We ran a mean-field microkinetic model on RPBE//rev-vdW-DF2 (worse than guessing on published processes) on the three-step (EtCp)Rh(CO)2/NH3/H2 thermal ALD process for Rh on Rh(111) (doses: 10 Pa for 2 s then 100 Pa for 10 s then 100 Pa for 10 s, with 5 s purges) (remark: this model missed its lab check; the model has no sink for the precursor's carbon, so any that stays limits growth; near this end, may be a numerical spike; near this end, growth that counts as self-limited may still rise with the dose) and found that its low-temperature edge of the ALD window for temperatures scanned from 50 to 400 °C is 125 °C.